monoclinic Na2Ti3O7 [P2_1/m] by RPBE (remark: the highest polar mode's) → zone-centre transverse optical phonon frequency 853 1/cm